Calculated properties

PBEsol gives intermetallic W3Zn2CdMg6 (Fmmm, no. 69) a ΔHf of 0.55 eV atom⁻¹.
BEEF-vdW predicts that BAl3P2Sb2 (Cm) has a ΔHf of -0.07 eV atom⁻¹.
HSE06+D3(BJ) predicts that hafnium niobium telluride (HfNb2Te6) (P-31m, no. 162) has a ΔHf of -0.64 eV atom⁻¹.
r2SCAN predicts that indium aluminum phosphide (In5Al3P8) (Cm, no. 8) has a ΔHf of -0.50 eV atom⁻¹.